DFT results

| compound | symmetry | functional | effective mass of electrons [mₑ] |
|---|---|---|---|
| Rb2SiSe3 | P-1 | GGA-PBEsol | 0.90 |
| In2PbGeI4Br2 | Cm | LDA | 0.31 |